Simulation summary

α-alumina in R-3c, rhombohedral, Cr_Al, net spin 2 μB at charge +1 and 3 μB at charge 0 by DD-r2SCAN → mass-weighted structural difference ΔQ = (Σ m_i ΔR_i²)^½ between charge states +1 and 0 0.97 amu^½ Å, ΔR_max between charge states +1 and 0 0.09 Å
monoclinic HfO2 in P21/c, C on O's site next to C on O's site, charge -1, spin 1/2, on the O site with 4 Hf at a mean 2.20 Å and the O site with 3 Hf at a mean 2.08 Å, about C1 symmetry, nucleus: Hf with 6 O at 2.10 to 2.20 Å and 1 C at 2.35 Å, 2.93 Å from the atom with the most spin by PBEsol on HSE06 geometries → Voronoi spin population of the atom 0.060 electrons
amorphous InGaZnO4 of low density (5.24 g/cm³), Zn atom (bonded to 4 O at 1.94 to 2.10 Å) (the higher in coupling of 2 such), defect-free, quenched sample 6 by HSE06 on r2SCAN geometries (remark: such values missed their lab check; a learned potential made the glass) → QCC C_Q for Zn-67 26.8 MHz
elementary step *Ir(CH3C(O)CC(CH3)O)(acac) → *Ir(acac) + *CH3C(O)CC(CH3)O over Ir(211), acac: acetylacetonate by r2SCAN+rVV10//rev-vdW-DF2 (remark: this method puts whole depositions too far uphill) → energy change of the surface reaction, each species adsorbed on its own -0.26 eV
F_O in amorphous In-Ga-Zn-O (In:Ga:Zn = 4:2:3), at an O site originally bonded to In at 2.07 Å, In at 2.10 Å, In at 2.17 Å, Fermi level at the conduction band minimum, against ½F2 and ½O2 by DD-PBE0 (remark: a learned potential made the glass; not checked against measurements; one site in one model; the ion has left its site, so it's more like an interstitial near a neutral vacancy) → ΔE_f (charge -1) -0.14 eV
Rh2Si(011) in Pnma, orthorhombic, outer planes as cut: Rh2/Rh2/Rh2/Si2 at depths of 0.0/0.4/1.3/1.4 Å, axes: 5.5 × 3.9 × 7.4 Å by r2SCAN+rVV10//rev-vdW-DF2 (remark: not checked against measurements) → work function 4.72 eV
α-cristobalite SiO2(101) with 4.9 single silanols per nm², band of the O-H stretch of hydrogen-bonded OH bonded to Si (one mode per cell) at the reacting site after the step O-H* + InMe3 → O-InMe2* + CH4, 1.6 nm² cell by r2SCAN+rVV10 (remark: the product may have lower forms) → d_avg of the bonds involved in the stretching mode 0.977 Å, Cartesian IFC between the bonded atoms in the bond direction 43.2 eV/Å², H···O hydrogen-bond length 2.06 Å
aqueous Ge–H oxidation of germanium, modeled as a GeH(GeH3)F-H cluster, with peracetic acid as the oxidant, 3 further explicit waters, etchant at 1 mol/L, multistep oxidation by ωB97M-V/C-PCM//B3LYP-D4 (remark: this method missed its lab check; probably too high, as this functional overestimates saddles with a long O-O bond) → Gibbs energy of the second transition state relative to the separated reactants (Ge-O forms, H-O forms, Ge-H breaks and O-O breaks, 25 °C) 135.5 kJ/mol
gas-phase dissociative ionization e⁻ + InMe(OAc) → InMe + OAc⁺ (rearranged) + 2 e⁻ by PBE0-D3(BJ)//ωB97X-D3(BJ) (remark: not checked against measurements) → 0 K thermochemical threshold energy 10.65 eV
clean Ag(111) single-crystal surface, ordered monolayer of the carboxylic acid C5H10O2 (R-COOH → RCOO* + ½ H2, R = butyl), 4.63 molecules per nm², 1 per cell by optB88-vdW on rev-vdW-DF2 geometries (remark: not checked against measurements; noisy by about 0.05 eV) → bare-surface work function Φ_0 4.78 eV
isolated slab with 6 metal-atom layers built from bulk ferroelectric Pca21 Hf0.5Zr0.5O2 in the (001) orientation, polar axis c, Hf and Zr in alternate planes, with 1 NH3 taken up on each face per 26 Å² cell, faces named by its polarization as cut by r2SCAN+rVV10 (remark: not checked against measurements; the film left that phase as it relaxed, and what it became depends on the search) → mean metal–NH3 distance for NH3 bonded to 1 metal atom at the positive polar face 2.32 Å, average QTAIM charge of NH3 with 1 cation neighbor at the surface with positive polarization charge 0.08 e, mean bond length of oxygen with 2 cation neighbours on the positively polarised face 1.98 Å, average Bader charge of O_2c on the P+ surface -1.25 e, mean bond length of oxygen with 4 cation neighbours on the positively polarised face 2.21 Å, average Bader charge of O_4c on the P+ surface -1.38 e
bond cleavage in isolated Co(C2H4)2⁻ giving Co(C2H4)⁻ + C2H4 by ωB97M-V//ωB97X-D3(BJ) (remark: not checked against measurements; a ground state's spin is unsure; spin-contaminated) → D(0 K) 1.53 eV
the reaction CH3C(CH)CH2* + O* → CH2C(CH)CH2* + OH* on Ru(10-15) by rev-vdW-DF2 (remark: not checked against measurements) → energy change of the surface reaction, each species adsorbed on its own -0.25 eV
amorphous In-Ga-Zn oxide (In:Ga:Zn = 3:1:1), O atom (neighbours Zn at 1.99 Å (which has 4 O), Zn at 2.08 Å (5 O), In at 2.17 Å (5 O), Zn at 2.22 Å (4 O); H at 1.99 Å; 1.99 Å from the defect) with the most spin in its sphere at interstitial H (charge 0; as H on metal; nearest metals In at 1.9 Å, Ga at 2.0 Å, Zn at 2.4 Å, In at 3.5 Å and Zn at 3.6 Å) by LAK on r2SCAN geometries (remark: a learned potential made the glass; the structure isn't a minimum in HSE06; this form is never the stable one in HSE06) → oxygen-17 isotropic hyperfine coupling (HFC) -77.0 MHz, principal value of A(¹⁷O) with the smallest magnitude -18.0 MHz, ¹⁷O hyperfine tensor eigenvalue of second-largest magnitude -19.0 MHz, oxygen-17 principal hyperfine parameter A of largest magnitude -193 MHz
amorphous indium gallium oxide with an atomic In:Ga ratio of 1:1, In atom (with a share of the trapped electrons; neighbours O at 2.24, 2.30, 2.51 and 2.54 Å; nearest metal Ga at 3.23 Å; 3.88 Å from the defect) at interstitial H (charge -1; as a hydroxyl; nearest metals Ga at 2.4 Å, In at 2.6 Å, In at 2.7 Å, Ga at 2.8 Å and Ga at 2.9 Å) by LAK ΔSCF on r2SCAN geometries (remark: not checked against measurements; a learned potential made the glass; the structure isn't a minimum in HSE06; metals trap two of the electrons, and in HSE06 such forms are almost never as stable as charge +1; includes a lasting rearrangement of the glass; without the cell's charged background, about 0.2 eV higher per unit of positive charge) → In 3d XPS binding energy shift vs. the mean over In atoms in the defect-free film -0.17 eV
reaction Rh(chd)* → Rh(cyclo[CH2CHCHCHCHCH])* + H* on Rh(211), chd: 1,3-cyclohexadiene by rev-vdW-DF2 (remark: this method missed its lab check) → energy barrier for the surface reaction from the adsorbed initial state 0.32 eV